DFT results

formula	symmetry	case	method	remark	result
SrHg2Ga2	P4/nmm	+2% biaxial strain parallel to (110), zero out-of-plane strain	r²SCAN	-	average nearest-neighbor distance ⟨d_NN⟩ 2.888 Å; smallest first-neighbour distance of gallium 2.689 Å; longest Ga bond length in the first coordination shell 2.795 Å
cubic perovskite calcium zirconium trioxide	-	-	WC	-	calculated band gap 3.3 eV
HoSb2O4Cl	P4/mmm	-	PBEsol	-	magnetic moment per atom 0.5 Bohr magnetons per atom
YPd2Ge2	I4/mmm	-	r²SCAN	-	V/N 18 Å^3/atom
VWMoMn	P42/mmc	-	r²SCAN	-	density 11.55 g/cc; average nearest-neighbor distance ⟨d_NN⟩ 2.621 Å
SrCd2Bi2	P-3m1	-	MACE-MPA-0 (machine-learned potential)	without LO-TO splitting	highest-frequency Γ mode without LO–TO splitting 101 cm^-1
SnAlF5	Immm	-	r²SCAN	-	median optical excitation energy 8.505 eV
Mn4Fe2AlGa	Pmmm	-	r²SCAN	-	magnetic moment per atom 1.8 Bohr magnetons per atom